DFT results

According to DFT (r2SCAN), the antiperovskite SnLa3N (211) surface has a workfunction of 2.4 eV.
At the HSEsol level, Sn7Zn8Mg8Ge9AsN31 (P1) shows a magnetic moment per atom of 0.0 μB per atom.
According to r2SCAN+U+rVV10, NiN2O6 (Pa-3) has a G of 18 GPa and a modulus of elasticity of 49 GPa.
At the DFT (r2SCAN) level, FeCo7Cu2Te2 (P-3m1) (remark: the magnetic order is undecided) shows a largest atom-resolved magnetic moment of 3.02 Bohr magnetons, a net magnetization of 1.10 T, a spin polarization ratio at the Fermi energy (absolute value) of 63 % and an energy advantage of parallel spin alignment over the best alternative arrangement of 0.0 meV per magnetic atom.
At the r2SCAN+rVV10 level, the HfMgAc2Te6 (010) surface (P21/c) (slab: large) shows a ΔE_ads(H2O) with the XC functional of this run of -1.15 eV.
At the the study of doping limits (r2SCAN+rVV10, against HSE06's band edges) level, YRbTe2 (R-3m) shows a p-type Fermi-level pinning energy above the valence-band maximum of -0.50 eV and an n-type doping limit (E_CBM − E_F) of -0.90 eV.
According to hybrid DFT (HSE06), CdZnSi2As4 (I-4) has a calculated smallest direct band-gap energy E_g,dir of 1.70 eV and a bandgap calculated with spin–orbit coupling (SOC) of 1.62 eV.
At the DFT (PBEsol) level, Pt4ErLa (F-43m) shows a ΔE_f of -1.1 eV per atom.